First-principles data

When a Cl atom occupying an O lattice site (site 1 of 5) in Y₂GeSiO₇ [Cm, no. 8] (1 in 21) is calculated with DFT (PBE), the lattice parameter along the a axis is 7.074 Å, the b-axis length is 9.292 Å, the c-axis lattice parameter is 4.921 Å, the average distance from the impurity site to its closest neighbour is 2.547 Å and the relative change in volume per atom is 2.594 %.